Computed values

r2SCAN meta-GGA run on tetragonal ZnBa2Ge2O7 (#113) finished: first-order pressure coefficient of the electronic gap = 43.8 meV/GPa, calculated band gap volume deformation potential = -3.66 eV, calculated V(∂Eg^dir/∂V) = -2.79 eV, bulk modulus B = 83.6 GPa
r2SCAN+U+rVV10 run on orthorhombic FeNa5Cl8 (#65) finished: atomic volume = 23.8 Å³/atom
r2SCAN+rVV10 run on cubic PbEu3N (#221) finished: NN Eu–N separation = 2.51 Å, NN Eu–Pb separation = 3.55 Å
r2SCAN meta-GGA run on cubic Zn2Ni6Sc3 (#229) (remark: metallic, and in good metals electrons carry most of the heat) finished: B/G = 1.97, longitudinal sound velocity vL = 5.63 km s⁻¹, transverse acoustic velocity = 3.10 km s⁻¹, average speed of sound = 3.45 km s⁻¹, TD = 425 K, theoretical minimum κL = 1.1 W/mK